crystal & system & functional & remark & result \\
\hline
manganese sitting on gallium or indium sites where the In0.5Ga0.5P layer meets the underlying GaAs(001) & 1.56·10¹⁴ at./cm² & HSE06 & - & dopant energy on the Ga sublattice deep inside GaAs, relative to the primary interface site 0.20 eV; total energy with the impurity replacing Ga in the first atomic layer of In0.5Ga0.5P minus that with it at the main interface site 0.00 eV; dopant energy on the Ga sublattice deep inside In0.5Ga0.5P, relative to the primary interface site 0.11 eV \\
CeO2(110)/ZnSe(110) & - & r2SCAN+rVV10 with HSE06 band edges & - & valence-band offset (CeO2 minus ZnSe) -2.14 eV; conduction-band offset (CeO2 minus ZnSe) -1.01 eV \\
AgAlSe2(110)/InGaP2(100) [zincblende (110)], fit 2 & - & r2SCAN+rVV10 with dielectric-dependent hybrid r2SCAN band edges & this method missed its lab check & valence-band offset (AgAlSe2 minus InGaP2) -0.80 eV; conduction-band offset (AgAlSe2 minus InGaP2) 0.08 eV \\
I4/mmm HfH2(101) on Pbca ZnSb(010) & - & r2SCAN+rVV10 & - & minimum distance across the interface d_min 2.17 angstrom; potential step due to the interface dipole -0.49 eV \\
ScPt3/c-BN(001) interface & - & r2SCAN with HSE06 band edges & this method failed its lab check & n-type SBH 3.22 eV; p-type SBH 2.56 eV \\
carbon replacing silicon at the interface between TiSi(010) and Si(110) & 0.8·10¹⁴ at./cm² & r2SCAN & another sort of site lies lower; the contact is strongly strained; an idealized interface; this method failed its lab check & interfacial segregation energy (Si bulk reference) -0.98 eV; E_seg (relative to bulk TiSi) -1.25 eV \\
R-3m NaHoS2(10-14) on Pbam PbZrO3(100) & - & r2SCAN+rVV10 with HSE06 band edges & 4f levels left out & valence-band offset (NaHoS2 minus PbZrO3) -0.57 eV; conduction-band offset (NaHoS2 minus PbZrO3) -0.99 eV \\
La in place of Ti at the interface of C49-TiSi2(010) on Si(001) & 1.69×10¹⁴ per cm² & HSE06 & the contact is strongly strained; a lone dopant may differ; an idealized interface; the same calculation in r2SCAN failed its lab check & E_seg (bulk C49-TiSi2 → interface) -3.51 eV \\
K(110)/BaF2(111) & - & r2SCAN+rVV10 with HSE06 band edges & - & n-type SBH 1.36 eV \\
SiGe(110) with a Zr5Te4(100) overlayer & - & r2SCAN+rVV10 with HSE06 band edges & this method failed a lab check: a barrier's change between two metals on one substrate & n-type SBH 0.81 eV; p-type SBH 0.20 eV \\
Pm-3m CuAu3(110) on Fm-3m Na2S(111) & - & r2SCAN+rVV10 with HSE06 band edges & this method failed a lab check: a barrier's change between two metals on one substrate & n-type SBH 1.19 eV; p-type SBH 2.39 eV \\
hexagonal YSi2(11-20) on a Ta6S(001) substrate & - & r2SCAN+rVV10 & - & work of separation 3.97 J m-2; minimum distance across the interface d_min 2.52 angstrom; junction contact potential 0.07 eV \\